Computed values

| formula | symmetry | theory | result |
|---|---|---|---|
| PtIn<sub>2</sub>O<sub>4</sub> | P2<sub>1</sub>/c | r2SCAN+rVV10 | shear modulus 60 GPa; Young's modulus 161 GPa |
| CaFe<sub>2</sub>Ni<sub>3</sub> | P6/mmm | r²SCAN | volume 14 Å³ per atom |
| BiAs<sub>3</sub>O<sub>6</sub> | P4<sub>3</sub>32 | r²SCAN | volume 17 Å³ per atom |
| Li6SrMg4Si2Te2Se2 | R-3m | r²SCAN | net moment 0.0 μB per atom |
| CsTi3GaSb4 | P6/mmm | r2SCAN+rVV10 | bulk modulus 31 GPa |
| LiCuO2 | P21/c | r2SCAN+U+rVV10 | density 4.85 g/cm³; energy above competing phases -40 meV/atom |
| Tl<sub>3</sub>Ga<sub>5</sub>O<sub>12</sub> | P2<sub>1</sub> | HSE06 | computed band gap 1.9 eV |
| Cs4Li3TaAs4 | I-42m | r2SCAN+rVV10 | net moment 0.0 μB per atom |
| NiHfTi<sub>12</sub>O<sub>28</sub> | C2/m | r2SCAN+U | net moment 0.0 μB per atom |
| Cd<sub>14</sub>TiTe<sub>16</sub> | P-42m | HSE06 | computed band gap 1.2 eV |
| Sr<sub>6</sub>Ge<sub>5</sub>N<sub>2</sub> | Pmmn | r²SCAN | volume 25 Å³ per atom |
| LaTa<sub>2</sub>O<sub>6</sub>(40-3) surface | C2/m | r²SCAN | surface energy 0.9 J/m² |